Simulation summary

Within r2SCAN, the (311) facet of Ta₇MoSi₁₆ (P222) is found to have a surface energy σ of 1.89 J m⁻². pyrochlore In₂Ru₂O₇ was studied in r2SCAN, where its B0 equals 211 GPa. Heusler Fe₂TiSn (Fm3̄m) was studied in r²SCAN+rVV10, where its shear modulus equals 78 GPa and its Young modulus equals 196 GPa. Interstitial H in ZnWN2 (P63/mmc) was studied in r²SCAN, against HSE06's band edges, where its E_f(H_i⁺, EF = E_VBM) equals 2.31 eV.